compound & case & method & remark & ionization energy [eV] \\
\hline
BiSbSeTe$_{2}$ & freestanding sheet & rSCAN & doubtful & 5.51 \\
GeSb$_{2}$Se$_{4}$ & freestanding sheet & DFT-PBE & doubtful & 5.64 \\